Computed values

## Zr₃NiCu₂Al₃ (101̄0) (P6̄2m), 5.6-Å-thick slab
HSE results
work function φ: 3.18 eV